First-principles data

At the r²SCAN+rVV10 level, the reaction Sb(CH3)3(g) → Sb(CH3)2* + CH3* (dissociative adsorption; Sb(CH3)2 goes to the As atom and CH3 to the Ga atom) at two bonded surface atoms (bare Ga and bare As) on clean (110) surface of GaAs (cell cross-section 1.35 nm² parallel to the surface) shows a transition-state interatomic distance of the Sb–As bond made in the reaction of 3.08 Å, a transition-state interatomic distance of the C–Ga bond made in the reaction of 2.09 Å, a transition-state interatomic distance of the Sb–C bond broken in the reaction of 2.80 Å and a lower limit of the transition-state imaginary frequency of 171 cm-1.